Simulation summary

| Crystal | System | Theory | Remark | NQCC C_Q for Ga-71 [MHz] | η_Q |
|---|---|---|---|---|---|
| low-density amorphous InGaZnO₄ (4.75 g/cm³) | Ga atom (with a share of the trapped electrons; neighbours O at 1.84, 1.84 and 1.95 Å; nearest metal In at 2.68 Å; 1.63 Å from the defect) at an O vacancy (charge 0; the missing O was bonded to 1 In and 2 Ga; nearest metals In at 1.6 Å, Ga at 1.6 Å, Ga at 2.5 Å, Ga at 3.3 Å and Ga at 3.6 Å) | HSE06 on r2SCAN geometries | such values missed their lab check; a learned potential made the glass; includes a lasting rearrangement of the glass | 16.3 | 0.21 |